Simulation summary

1. cubic gadolinium nitride (GdN) (space group Fm-3m), (001)-oriented surface, 7.3 Å slab: PET-OMat-S (machine-learned potential) surface energy 0.82 J/m2
2. rhombohedral ordered Mg0.2Zn0.8S0.8Se0.2(11-20) (space group R3m), 3.9 Å slab: PET-MAD-S 1.6+D3(BJ) (machine-learned potential) surface energy 0.54 J/m2
3. C11b WSi2(110), 4.5 Å slab: SevenNet-l3i5 (machine-learned potential) surface energy 1.35 J/m2
4. LiBiO3 (space group R-3c), (11-20) surface, 5.4 Å film: DFT-LDA surface energy 1.23 J/m2